DFT results

| crystal | symmetry | system | functional | result |
|---|---|---|---|---|
| InBSb2 | P-4m2 | +3% uniaxial strain along [001] | DFT-r2SCAN | volume per atom 26.3 Å3/atom |
| Ti3CrCN3 | Cm, #8 | -1% uniaxial strain along [001] | DFT-PBEsol | volume per atom 9.1 Å3/atom |
| HfTe2 (hafnium ditelluride) | P-3m1, #164 | - | RPBE | DOS within ~0.2 eV of EF 0.284 states/eV per atom; ⟨vF⟩ 5.164 10⁵ m/s |
| YScTi2O7 | C2, #5 | -1% uniaxial strain along [100] | DFT-PBEsol | calculated min. direct gap 3.805 eV |